Calculated properties

crystal, space group, system, theory, remark, result
Y1.25Er3.75Si3, P63/mcm, random alloy, r2SCAN, -, mixing enthalpy ΔH_mix 1.9 meV per atom; enthalpic interaction parameter 0.016 eV per shared site; theoretical density 7.16 g/cm3; excess volume relative to Vegard's law 0.0 %
karrooite (magnesium dititanate), -, V_Ti, HSE06, further charges may be stable, (-2/-1) thermodynamic transition level above the valence band edge 2.36 eV; (-2/-1) thermodynamic transition level below the conduction band edge 2.13 eV; (-4/-2) thermodynamic transition level above the valence band edge 2.76 eV; (-4/-2) thermodynamic transition level below the conduction band edge 1.72 eV
La2YMg6, P6/mmm, "(11-20) surface, ending in 3 Mg over La2Y", r2SCAN, -, work function Φ 3.82 eV
calcium pyrotantalate, C2/m, Nd_Ca, r2SCAN with HSE06 band edges, -, "ZPL for capture of a valence-band hole (initial charge state 0) 5.07 eV; reorganisation energy λ for hole capture by a centre of charge 0 1.06 eV; average phonon energy ⟨ħω⟩ for hole trapping at a defect of charge 0 79 meV; lower bound on the HR factor for hole capture at charge 0 13.5; ΔEb (classical, nonradiative hole capture, q = 0) 3.79 eV; vertical emission energy for radiative hole capture by the 0 state 4.01 eV"
berlinite (AlPO4), P3121, "O vacancy, site 6c at 0.12 0.71 0.27, in the growth that favours it most", r2SCAN with HSE06 band edges, further charges may be stable, defect formation energy at mid-gap 1.54 eV
ZnCd2MgSe4, I-4, "Li_Cd, 2c site (0, 0.5, 0.25)", r2SCAN+rVV10 with HSE06 band edges, further charges may be stable, zero-phonon line (ZPL) for electron capture at q = 0 1.84 eV
MoVFeO7, P-1, "(010) slab, outermost layer O, subsurface FeO4", r2SCAN+U, -, local moment on the iron atoms nearest the surface 3.90 μB
Ba2SrCu3F14, C2/c, "neutral F vacancy, site 8f at 0.25 0.45 0.43, F-rich", r2SCAN, -, defect formation energy without geometry optimisation 3.00 eV; variation of the total magnetic moment 1 μB
tetragonal strontium titanium trioxide, -, "vacancy-mediated Cl diffusion on the O sublattice, charge state +3", r2SCAN, "The guest and the vacancy have formal charges of one sign, so they may repel, and be kept together only by the definition; this method missed its lab check", activation energy for 3D migration 0.59 eV
hafnium(IV) sulfide, R-3m, "N_S, growth environment most conducive to this defect, lattice site 6c (0, 0, 0.21)", r2SCAN+rVV10 with HSE06 band edges, further charges may be stable, E_form at the VBM (q = +1) 2.37 eV; E_form at the VBM (q = 0) 1.98 eV; E_form at the VBM (q = -1) 2.07 eV
h-BN, P63/mmc, B on N's site next to Mg on B's site, r2SCAN, -, metastable (-2/-1) thermodynamic transition level above the valence band edge 4.65 eV
MgS2O7, P-1, "O vacancy, site 2i at 0.22 0.52 0.86", DD-RSH-CAM, "From another starting structure this defect rearranged the whole cell, so a lower form exists, its energies are upper limits, and its levels may be wrong", (+1/+2) thermodynamic transition level above the valence band edge 2.61 eV; (+1/+2) thermodynamic transition level below the conduction band edge 8.83 eV; (0/+1) thermodynamic transition level above the valence band edge 3.90 eV; (0/+1) thermodynamic transition level below the conduction band edge 7.54 eV; (-1/0) thermodynamic transition level above the valence band edge 7.76 eV; (-1/0) thermodynamic transition level below the conduction band edge 3.68 eV
thorium nitride bromide, P4/nmm, "C_N, in the growth regime where the defect forms most readily", r2SCAN+rVV10 with HSE06 band edges, further charges may be stable, defect formation energy at mid-gap 1.17 eV
indium gallium zinc oxide, P2/m, "Li_Zn-F_O pair, long-range-ordered alloy", HSE06, shallow levels aren't counted, highest stable charge state 2 e; most negative thermodynamically stable charge state 0 e
RhMg5, C2/m, "(20-1) slab, outermost layer half a layer of Mg, subsurface Mg and Mg", r2SCAN, -, surface energy 0.83 J/m^2
indium pyrosilicate, C2/m, Si_i, DD-RSH-CAM, further charges may be stable, (+2/+4) thermodynamic transition level above the valence band edge 3.88 eV; (+2/+4) thermodynamic transition level below the conduction band edge 2.65 eV; (0/+2) thermodynamic transition level above the valence band edge 5.19 eV; (0/+2) thermodynamic transition level below the conduction band edge 1.34 eV